Simulation summary

ZnSn₃O₄ [#42]; LDA; E − E(Pmm2 order, 35% unlike pairs): -11.88 meV atom⁻¹